DFT results

[DFT-PBEsol] Mg4Ag3PdSb4 [P-43m]: volume = 22 A^3/atom